[OFR2] Mg2HgZnS4 in I-42m, (100) surface, 14.2 Å film: ionization potential = 5.9 eV
[r2SCAN meta-GGA] YRh2GaSi in P4/nmm, Zr substituting for Y, 1 in 8: cell parameter a = 4.015 Å, lattice parameter c = 10.42 Å, ⟨d_NN⟩ (dopant site, 16-fold coordination) = 3.139 Å, relative variation of the volume per atom = -0.758 %
[r2SCAN meta-GGA] hexagonal Y3NiCu2Al3 in P-62m: enthalpy of formation = -0.5 eV per atom
[DFT (PBEsol)] tetragonal UPS(100) slab in P4/nmm, t_film = 5.6 Å: magnetic moment per atom = 0.7 μB/atom
[OFR2] tetragonal Ti2SiAs3 in P-4m2, neutral arsenic vacancy (8-fold site), 48 atoms/cell: density of electronic states g(E) within roughly 0.4 eV on either side of the Fermi level = 0.363 states/eV per atom
[DFT (PBEsol)] hexagonal LaY2In6(10-10) slab in P6/mmm, t_film = 14.7 Å (remark: doubtful): density of electronic states g(E) within roughly 0.2 eV on either side of the Fermi level = 0.627 states/eV per atom
[r2SCAN meta-GGA] Al3BN2P2 in P3m1, neutral H interstitial, 32-atom cell, from the pure elements: E_f = 0.7 eV
[r2SCAN meta-GGA] K4OBr2 in I4/mmm, neutral K interstitial, 35-atom cell, from the pure elements: E_f = 1.4 eV
[r2SCAN meta-GGA] Heusler HfCu2Al in Fm-3m, Ag substituting for Cu, 1 in 16: cell parameter a = 6.188 Å, ⟨d_NN⟩ (dopant site, 8-fold coordination) = 2.747 Å, relative variation of the volume per atom = 1.352 %
[HSE06 hybrid DFT] orthorhombic SrHN(001) slab in Cmcm, t_film = 16.3 Å: film thickness measured between the outermost atomic centers = 15.34 Å, minimum atomic pair distance r_min = 1.033 Å
[DFT (PBEsol)] tetragonal SrPdMnGe2 in I-4m2: magnetic moment per atom = 0.6 μB/atom
[HSE06 hybrid DFT] HfTi3Mo4C8 in P2/m: density of electronic states g(E) within roughly 0.4 eV on either side of the Fermi level = 0.251 states/eV per atom
[DFT (PBEsol)] monoclinic Al2V2O7 in C2/c: polycrystalline transverse sound velocity = 3.887 km s⁻¹, Θ_D (elastic) = 577.5 K
[TM] monoclinic ordered Cd0.5Hg0.5Se0.25Te0.75 in Cm: calculated E_g = 0.0 eV
[MS0] tetragonal Sr2FeAlO6 in P4/mmm, germanium atom occupying an aluminum lattice site, 1 out of 4 (remark: doubtful): density of electronic states g(E) within roughly 0.4 eV on either side of the Fermi level = 0.220 states/eV per atom, spin polarization P close to the Fermi level = -17.42 %, total magnetic moment per cell = 14.11 Bohr magnetons
[r2SCAN meta-GGA] Hf3Rh4In in R-3m, neutral Hf vacancy (8-fold site), 32-atom cell, from the pure elements: E_f = 2.7 eV
[HSE06 hybrid DFT] InVO4-I, copper atom occupying an indium lattice site (site 1 of 2), 1 out of 4: cell parameter a = 10.26 Å, unit-cell parameter b = 9.239 Å, lattice parameter c = 6.955 Å, ⟨d_NN⟩ (dopant site, 6-fold coordination) = 2.058 Å, relative variation of the volume per atom = -3.819 %
[DFT (PBEsol)] cubic NaBa2RuO6 in Fm-3m: V/N = 14 Å^3/atom
[r2SCAN+rVV10] orthorhombic NbMoSn2S8 in Pmm2, antimony atom occupying a tin lattice site (site 2 of 2), 1 out of 4: cell parameter a = 3.423 Å, unit-cell parameter b = 12.07 Å, lattice parameter c = 6.199 Å, ⟨d_NN⟩ (dopant site, 6-fold coordination) = 2.658 Å, relative variation of the volume per atom = 0.442 %
[r2SCAN meta-GGA] tetragonal Sr3ScIn12 in P4/mmm, neutral strontium vacancy (site 1 of 2), 32-atom cell, μ_i = μ_i(pure element): E_f = 2.0 eV
[optB88-vdW] orthorhombic ordered BaIn0.5Ga1.5 in Fmmm: density of electronic states g(E) within roughly 0.4 eV on either side of the Fermi level = 0.638 states/eV per atom
[MACE-MPA-0+D3(BJ) (machine-learned potential)] trigonal TiSn3S2Se6 in P3m1, neutral selenium antisite on the sulfur site (site 2 of 2), 36-atom cell, μ_i = μ_i(pure element): E_f = 0.2 eV
[r2SCAN+D3(BJ)+SOC] trigonal ordered Mg0.5Cd0.25Hg0.25Te in P3m1: orientationally averaged effective hole mass (harmonic average) = 0.174 m0
[PBEsol+SOC] BaSrLaFeO6 in F-43m (remark: not the ground state): magnetic moment per atom = 0.3 μB/atom
[DFT (PBEsol)] orthorhombic Gd3Pd3CdSn2 in Amm2: calculated E_g = 0.0 eV
[r2SCAN meta-GGA] MoPt3 in P4/mmm, neutral Pt-on-Mo antisite, 36-atom cell, Mo-rich (remark: doubtful): E_f = 1.0 eV
[DD-PBE0] rhombohedral SrIn2SnO6 in R3, neutral indium antisite on the tin site, 40 atoms/cell: total magnetic moment per cell = 1 Bohr magnetons
[HSE06 hybrid DFT] TaNbAsP in Pc, V substituting for Ta (site 1 of 2), 1 in 8 (remark: doubtful: it includes the strain energy of another functional's geometry): ΔE_sub = 0.6 eV
[r2SCAN meta-GGA] TaNbC2 in P-6m2, B substituting for C (next to 3 Nb and 2 Ta), 1 in 16 (remark: doubtful): density of electronic states g(E) within roughly 0.4 eV on either side of the Fermi level = 0.360 states/eV per atom
[PBEsol+DMFT] SrCoNi2 in R-3m, (11-20) surface, 6.0 Å film: largest long-lived d-shell local moment in the paramagnetic state = 1.597 Bohr magnetons, largest instantaneous d-shell moment m_inst = 1.812 Bohr magnetons
[DFT (PBEsol)] rhombohedral La2AuAl6Ge4 in R-3m: bulk modulus B_0 = 82 GPa
[PBEsol+DMFT] orthorhombic ZrFeNi2Pd2 in Imm2: largest long-lived d-shell local moment in the paramagnetic state = 2.791 Bohr magnetons, largest instantaneous d-shell moment m_inst = 2.880 Bohr magnetons